Relaxed structures from a DFT study of a free-standing (110) film of 8 cation layers cut from tetragonal (P42/nmc) Hf0.5Zr0.5O2; indexed on a 3.6 × 3.6 × 5.2 Å cell, Hf and Zr in alternate planes, bare

They can include metastable forms, forms that only their symmetry keeps from distorting, and reference structures, such as a clean host or a free molecule. Many lattices were held, and may come from another functional. Learned potentials proposed many of the starting structures, and made any amorphous part.

A film (8 Hf, 32 O and 8 Zr atoms), relaxed in r2SCAN+rVV10:
48
Lattice="5.0625 0 0 0 5.1806 0 0 0 34.5" pbc="T T F"
O 3.97 1.925 6.998
O 1.439 4.326 7.201
Zr 2.702 0.652 7.861
Hf 0.141 3.114 8.119
O 3.945 4.567 8.701
O 1.259 1.562 9.018
O 3.767 1.85 9.603
O 1.054 3.963 9.913
Zr 4.861 0.337 10.486
Hf 2.317 2.683 10.823
O 3.575 4.226 11.363
O 1.252 1.132 11.777
O 3.79 1.486 12.202
O 1.423 3.561 12.556
Zr 2.713 5.098 13.138
Hf 0.193 2.247 13.486
O 3.974 3.773 14.055
O 1.27 0.746 14.451
O 3.789 1.038 14.816
O 1.189 3.238 15.144
Zr 4.867 4.641 15.801
Hf 2.35 1.901 16.101
O 3.903 3.096 16.742
O 1.08 0.574 17.084
O 3.611 0.574 17.415
O 1.372 3.095 17.757
Hf 4.882 1.9 18.398
Zr 2.337 4.64 18.696
O 3.722 3.237 19.354
O 1.26 1.038 19.684
O 3.804 0.746 20.048
O 1.445 3.773 20.443
Hf 2.727 2.247 21.012
Zr 0.185 5.099 21.362
O 3.958 3.56 21.942
O 1.263 1.486 22.299
O 3.787 1.131 22.722
O 1.049 4.225 23.136
Hf 4.853 2.681 23.675
Zr 2.334 0.336 24.013
O 3.588 3.961 24.585
O 1.241 1.85 24.897
O 3.796 1.56 25.48
O 1.419 4.567 25.798
Hf 2.677 3.112 26.379
Zr 0.176 0.651 26.639
O 3.976 4.323 27.296
O 1.445 1.923 27.502

A film (8 Hf, 32 O and 8 Zr atoms), relaxed in r2SCAN+rVV10:
48
Lattice="5.0625 0 0 0 5.1806 0 0 0 34.6" pbc="T T F"
O 1.4 0.253 6.999
O 4.001 2.672 7.247
Hf 0.184 4.169 7.925
Zr 2.674 1.436 8.101
O 1.429 2.894 8.722
O 3.758 5.021 9.036
O 1.203 0.129 9.595
O 3.551 2.254 9.979
Hf 2.339 3.844 10.492
Zr 4.859 0.994 10.855
O 1.042 2.568 11.353
O 3.808 4.561 11.797
O 1.299 4.966 12.183
O 4.061 1.809 12.683
Hf 0.213 3.429 13.126
Zr 2.733 0.534 13.532
O 1.515 2.145 13.986
O 3.804 4.112 14.486
O 1.245 4.54 14.803
O 3.52 1.352 15.354
Hf 2.324 2.983 15.769
Zr 4.86 0.078 16.186
O 1.009 1.703 16.623
O 3.788 3.657 17.146
O 1.287 4.094 17.442
O 4.082 0.896 18.005
Hf 0.21 2.53 18.415
Zr 2.738 4.803 18.832
O 1.528 1.252 19.268
O 3.813 3.21 19.787
O 1.253 3.642 20.1
O 3.521 0.45 20.647
Hf 2.328 2.075 21.066
Zr 4.858 4.357 21.477
O 1.016 0.802 21.931
O 3.779 2.78 22.411
O 1.273 3.192 22.788
O 4.064 0.019 23.284
Hf 0.209 1.618 23.739
Zr 2.732 3.93 24.117
O 1.526 0.37 24.614
O 3.841 2.416 25.004
O 1.279 2.751 25.554
O 3.623 4.87 25.913
Hf 2.391 1.18 26.45
Zr 4.883 3.621 26.735
O 1.069 5.161 27.35
O 3.606 2.354 27.601

A film (8 Hf, 32 O and 8 Zr atoms), relaxed in r2SCAN+rVV10:
48
Lattice="5.0625 0 0 0 5.1806 0 0 0 34.5" pbc="T T F"
O 0.926 1.886 7.044
O 3.472 4.464 7.005
Zr 2.171 0.617 7.912
Hf 4.677 3.205 7.926
O 3.588 1.751 8.801
O 1.052 4.333 8.791
O 3.753 4.105 9.682
O 1.242 1.552 9.754
Zr 0.149 0.022 10.598
Hf 2.677 2.65 10.679
O 3.91 1.297 11.497
O 1.514 4.113 11.65
O 4.049 3.942 12.228
O 1.538 1.618 12.377
Zr 2.91 0.229 13.148
Hf 0.362 2.93 13.383
O 4.088 1.563 14.135
O 1.504 4.382 14.33
O 4.035 4.258 14.807
O 1.385 1.871 15.049
Zr 0.068 0.549 15.914
Hf 2.61 3.27 15.868
O 3.866 1.939 16.698
O 1.158 4.167 17.005
O 3.692 4.435 17.412
O 1.063 1.455 17.719
Hf 4.828 2.954 18.352
Zr 2.273 0.139 18.695
O 3.576 1.654 19.269
O 1.227 3.72 19.652
O 3.766 4.084 20.039
O 1.413 0.996 20.463
Hf 2.684 2.554 20.987
Zr 0.143 4.867 21.363
O 3.936 1.251 21.895
O 1.218 3.298 22.29
O 3.737 3.667 22.71
O 0.984 0.552 23.147
Hf 4.802 2.112 23.657
Zr 2.282 4.445 24.009
O 3.521 0.843 24.557
O 1.183 2.933 24.892
O 3.74 3.238 25.467
O 1.374 0.212 25.799
Hf 2.625 1.679 26.365
Zr 0.127 4.133 26.633
O 3.932 0.473 27.276
O 1.399 2.863 27.495
